DFT results

formula  space group  system  functional  remark  result
TiSi3C4  R3m  -  GFN1-xTB (tight binding)  -  electron effective mass m* 2.20 mₑ
Zr2Co2Cu  Immm  -  PBEsol  -  lowest optical-branch frequency at the BZ center (negative for an imaginary mode) 130.6 cm⁻¹
Rh3CuAl4  P4/mmm  -  r²SCAN  -  atomic volume 13.1 Å³ per atom
MgRh5  P-62m  under biaxial strain of +2% in the (0001) plane  PBEsol  -  atomic volume 14.2 Å³ per atom
MgAu3B  Pm-3m  -  r²SCAN  -  density of electronic states g(E) within roughly 0.2 eV on either side of the Fermi level 0.280 states/eV per atom; intraband plasma frequency ω_p (isotropic average) 6.320 eV; ρ_0λ averaged over transport directions 12.32 10⁻¹⁶ Ω m²
Al4PAs3  Amm2  at 4 GPa  SCAN0  -  calculated min. direct gap 2.886 eV
β-BaHfP2O8  -  -  MACE-MPA-0 (machine-learned potential)  without LO-TO splitting  maximum zone-center phonon frequency (no LO-TO splitting) 1145 cm⁻¹
YNi2GeSb  Fmm2  -  PBEsol+DMFT  -  highest long-lived on-site d-electron moment in the paramagnetic (PM) phase 0.042 μB; largest instantaneous d-shell moment m_inst 0.946 μB; quasiparticle mass enhancement 1.172